La3Cu4P4O2 (I4/mmm), (101) surface, 11.8 Å film
functional: r²SCAN
work function φ: 4.18 eV

Au3Y2La3, (001) surface slab, about 11 Å thick, orientation given in the ordered crystal's axes, with gadolinium in place of the outermost yttrium
functional: GGA-PBEsol
DOS within ~0.2 eV of EF: 3.104 states/eV per atom
spin polarization around the Fermi energy: -49.15 %
largest atomic spin magnetic moment: 6.983 μ_B

Cs3Ca3SeI8 (P1), close pair
functional: r²SCANh
calculated maximum gap around the Fermi energy: 2.925 eV
calculated ε(lowest unoccupied) − ε(highest occupied): 2.925 eV

Ag2Pd9Nb (P4/mmm, tetragonal), neutral Pd_Ag defect, periodic cell with 24 atoms
functional: HISS
DOS within ~0.4 eV of EF: 0.463 states/eV per atom

GaBiO3 (R-3, rhombohedral), (11-20) slab, t_film = 7.8 Å
functional: r²SCAN
valence band maximum below the vacuum level: 6.34 eV

stannite HgCu2GeTe4 (I-42m, tetragonal), (100) slab, t_film = 15.3 Å
functional: SevenNet-l3i5 (machine-learned potential)
specific surface energy: 0.34 J m⁻²

YScB4 (P6/mmm), Hf substituting for Y, 1 in 9
functional: r²SCAN
energy of substitution: -0.91 eV

Al2TiLa3O9 (Cmmm, orthorhombic), neutral V_La defect (site 2 of 2), periodic cell with 30 atoms
functional: HSEsol
cell spin magnetic moment: 1 μ_B
largest atomic spin magnetic moment: 0.204 μ_B

AuY2Si2 (P4/mbm, tetragonal), (100) slab, t_film = 6.8 Å
functional: BLYP
work function φ: 2.88 eV

GeS2 (germanium(IV) sulfide) (Fdd2, orthorhombic), (010) slab, t_film = 9.4 Å
functional: HSE
mean distance to the closest neighbouring atom: 2.232 Å
vertical distance between the film's topmost and bottommost nuclei: 8.012 Å
shortest interatomic distance d_min: 2.206 Å

Ni3Co (P63/mmc)
functional: HSE12s
remark: doubtful: the cell isn't fully relaxed
total magnetic moment per atom: 1.29 μ_B/atom
experiment: Ni3Co (Fm-3m): saturation moment per atom 0.9 μB (extrapolated to 0 K and infinite field, magnetic induction)

Cu8Fe (I4/mmm, tetragonal), (100) slab, t_film = 7.6 Å
functional: HSE
remark: not the ground state; doubtful
spin polarization around the Fermi energy: -0.89 %